2H delafossite AgAlO2, As-on-Ag substitution, 1 in 8
functional: DFT (r2SCAN)
lattice constant a: 2.869 Å
lattice constant c: 12.32 Å
mean distance from the doped site to its 2 nearest neighbours: 2.113 Å
change in volume per atom: -0.281 %